Calculated properties

According to AM05, the neutral scandium vacancy in cubic ScN (32-atom cell, N-rich) (remark: doubtful: it includes the strain energy of another functional's geometry) has a defect formation energy of 5.60 eV.

At the vdW-DF-cx level, an ultrathin sheet of Mo1 Se1 Te1 in P-3m1 (1 layer) (remark: doubtful) shows a VBM depth below vacuum of 5.59 eV.

According to DFT-PBEsol, PtAu3 in C2/m has an E_f of 0.03 eV/atom.

At the DFT-r2SCAN level, tetragonal AgInSe2 shows a calculated maximum gap around the Fermi energy of 0.395 eV and a calculated energy separation between the highest filled and lowest empty states of 0.395 eV. Measurements on it find a band gap of 1.24 eV (chalcopyrite, direct).

According to PBE+D3(BJ), rutile SnO2 in P42/mnm has a calculated VBM–CBM gap of 0.44 eV. Experimentally, SnO2 (P42/mnm) has a band gap of 3.5 eV (rutile).

At the DFT-PBEsol level, a nickel dopant on a cobalt site in Co1 Fe3 in Pmma (25% Ni) shows a unit-cell parameter a of 3.960 angstrom, a b of 2.799 angstrom, a lattice constant c of 7.939 angstrom, a doped-site bond distance d_avg, averaged over the 8 nearest neighbours of 2.434 angstrom and a ΔV_atom/V_atom of 0.238 %.

According to DFT-r2SCAN, the C3 Ta1 Zr2(10-10) surface in P-3m1 (5.6 Å film) has a DOS within ~0.2 eV of EF of 0.318 states/eV per atom.

At the DFT-r2SCAN level, a copper dopant on a zinc site (next to 1 Se and 3 Te) in Cd1 Se1 Te1 Zn1 in P1 (1 in 6) shows a unit-cell parameter a of 4.269 angstrom, a b of 7.431 angstrom, a lattice constant c of 11.54 angstrom, a doped-site bond distance d_avg, averaged over the 4 nearest neighbours of 2.534 angstrom and a ΔV_atom/V_atom of -1.412 %.